Formula & Space group & Theory & Remark & Formation energy [eV/atom] \\
\hline
MgSc2O & R3m, no. 160 & DFT (r2SCAN) & - & -1.56 \\
Ca4GeP & P4/mmm, no. 123 & hybrid DFT (HSE06) & doubtful: it includes the strain energy of another functional's geometry & -0.81 \\
KBiSTe & R3m, no. 160 & PET-OMAD-S (machine-learned potential) & - & -0.70 \\
Sr4CaO5 & I4/m, no. 87 & r2SCAN+D3(BJ) & - & -3.08 \\
Ti3TaC2As2 & P3m1, no. 156 & TM & doubtful: it includes the strain energy of another functional's geometry & -0.95 \\
LaAuF6 & Fm-3m, no. 225 & hybrid DFT (HSE06) & - & -2.36 \\
ZnPbGeO4 & Pmc21, no. 26 & hybrid DFT (HSE06) & - & -0.91 \\
LaYAg2 & Amm2, no. 38 & SevenNet-0 (machine-learned potential) & - & -0.30 \\
Al2BiSbO8 & Cmmm, no. 65 & DFT (r2SCAN) & - & -2.07 \\
La2NiSi & R3m, no. 160 & AM05 & - & -0.54 \\
Sn3SSe5 & P3m1, no. 156 & optPBE-vdW & - & -0.36 \\
CdScSe2 & R-3m, no. 166 & DFT-PBEsol & - & -1.05 \\
Al4PAs2Sb & R3m, no. 160 & DFT-PBEsol & - & -0.34 \\
Al7P2AsSb4 & R3m, no. 160 & DFT (r2SCAN) & - & -0.38 \\
Cs2PdSe2 & Immm, no. 71 & mBEEF & - & -1.02 \\
NaBiF4 (sodium bismuth fluoride) & I41/amd, no. 141 & DFT-PBEsol & - & -2.57 \\